At the r²SCAN+rVV10 level, a Ru-for-W substitution in tungstenite (WS2) in P63/mmc shows a nearest-neighbor Ru-S distance (charge state 0) of 2.32 Å and an off-center displacement of Ru (charge state 0) of 0.27 Å.